First-principles data

TaKF6 (P4_2/mcm, #132), on the lattice of AgTaF6
functional: HISS+SOC
computed band gap: 9.65 eV